LAK + Landauer transport gives S substituting for Ni at the Σ3 (111)[1-10] symmetric tilt grain boundary in CsCl-type NiAl (3.52 solute atoms per nm²) (remark: the same calculation in r2SCAN missed its lab check on pure metals' clean boundaries; the solute changed the boundary's structure; may not be converged) an additional specific resistance due to the solute of 0.779 fΩ m², a specific resistance of 1.50 fΩ m², an average reflection probability R of 61.7 % and a Landauer conductance divided by cross-sectional area of 0.4126 ×10¹⁵ S/m².
r2SCAN + Landauer transport predicts that the fcc Rh Σ3(112)[1$\bar{1}$0] symmetric tilt GB with O solute (interstitial, 5.65 solute atoms per nm²) (remark: this method missed its lab check on pure metals' clean boundaries; the solute changed the boundary's structure; the functionals differ widely on the added resistance; may not be converged) has an additional specific resistance due to the solute of 0.075 fΩ m², a specific resistance of 0.442 fΩ m², an average reflection probability R of 50.6 % and a Landauer conductance divided by cross-sectional area of 1.145 ×10¹⁵ S/m².
r2SCAN + Landauer transport gives the Σ9(221)[1$\bar{1}$0] STGB in CsCl-type RuAl with Cl substituted for Ru (1.25 solute atoms per nm²) (remark: this method missed its lab check on pure metals' clean boundaries; may not be converged) an additional specific resistance due to the solute of 0.322 fΩ m², a specific resistance of 1.17 fΩ m², an average reflection probability R of 61.8 % and a Landauer conductance divided by cross-sectional area of 0.5267 ×10¹⁵ S/m².
PBEsol + Landauer transport predicts that the O-containing symmetric tilt CSL boundary Σ13 (431)[$\bar{1}$11] in fcc-Cu (substituting for Cu, 1.02 solute atoms per nm²) (remark: the same calculation in r2SCAN missed its lab check on pure metals' clean boundaries; may not be converged) has an additional specific resistance due to the solute of 0.139 fΩ m², a specific resistance of 0.280 fΩ m², an average reflection probability R of 24.5 % and a Landauer conductance divided by cross-sectional area of 0.8751 ×10¹⁵ S/m².
LAK + Landauer transport gives O at the asymmetric 61.9° grain boundary (1 -5 5)/(-7 -1 1) (Σ17) in bcc Mo (lowest arrangement found, 5.64 solute atoms per nm²) (remark: the same calculation in r2SCAN missed its lab check on pure metals' clean boundaries; a lower structure may exist) an additional specific resistance due to the solute of 0.437 fΩ m², a specific resistance of 1.46 fΩ m², a mean electron reflectivity seen from the (1 $\bar{5}$ 5) grain of 61.9 %, a mean electron reflectivity seen from the ($\bar{7}$ $\bar{1}$ 1) grain of 64.1 % and a Landauer conductance divided by cross-sectional area of 0.4309 ×10¹⁵ S/m².
PBEsol + Landauer transport predicts that Ta at the (10$\bar{1}$1)[1$\bar{2}$10] symmetric tilt grain boundary in hcp Ru (substituting for Ru, 2.53 solute atoms per nm²) (remark: the same calculation in r2SCAN missed its lab check on pure metals' clean boundaries; may not be converged) has an additional specific resistance due to the solute of 0.117 fΩ m², a specific resistance of 0.401 fΩ m², an average reflection probability R of 39.3 % and a Landauer conductance divided by cross-sectional area of 0.9807 ×10¹⁵ S/m².
LAK + Landauer transport predicts that the Cu_Si substitutional defect at the (110) twin boundary of MnP-type NiSi (2.94 solute atoms per nm²) (remark: the same calculation in r2SCAN missed its lab check on pure metals' clean boundaries; may not be converged) has an additional specific resistance due to the solute of 0.4 fΩ m², a specific resistance of 1.58 fΩ m², an average reflection probability R of 48.7 % and a Landauer conductance divided by cross-sectional area of 0.3074 ×10¹⁵ S/m².
LAK + Landauer transport predicts that F at the Σ11 (113)[1-10] symmetric tilt grain boundary in fcc Ir (substituting for Ir, 1.17 solute atoms per nm²) (remark: the same calculation in r2SCAN missed its lab check on pure metals' clean boundaries) has an additional specific resistance due to the solute of 0.084 fΩ m², a specific resistance of 0.384 fΩ m², an average reflection probability R of 43.4 % and a Landauer conductance divided by cross-sectional area of 1.133 ×10¹⁵ S/m².
r2SCAN + Landauer transport gives Cl substituting for Co at the Σ3 (112)[1-10] symmetric tilt grain boundary in fluorite CoSi2 (0.96 solute atoms per nm²) (remark: this method missed its lab check on pure metals' clean boundaries; may not be converged) an additional specific resistance due to the solute of 0.34 fΩ m², a specific resistance of 2.04 fΩ m², an average reflection probability R of 62.4 % and a Landauer conductance divided by cross-sectional area of 0.3052 ×10¹⁵ S/m².
r2SCAN + Landauer transport predicts that Co substituting for Ti at the (011) twin boundary in C54 TiSi2 (0.88 solute atoms per nm², with a the shortest axis and c the longest) (remark: this method missed its lab check on pure metals' clean boundaries; the solute hardly binds there; the solute's site lies off the boundary plane; may not be converged) has an additional specific resistance due to the solute of 0.575 fΩ m², a specific resistance of 1.40 fΩ m², an average reflection probability R of 46.2 % and a Landauer conductance divided by cross-sectional area of 0.3294 ×10¹⁵ S/m².
LAK + Landauer transport gives the Σ5 (210)[001] symmetric tilt grain boundary in L1_2-type Al$_{3}$Sc doped with interstitial fluorine (0.89 solute atoms per nm²) (remark: the same calculation in r2SCAN missed its lab check on pure metals' clean boundaries) an additional specific resistance due to the solute of 0.27 fΩ m², a specific resistance of 1.84 fΩ m², an average reflection probability R of 51.4 % and a Landauer conductance divided by cross-sectional area of 0.2792 ×10¹⁵ S/m².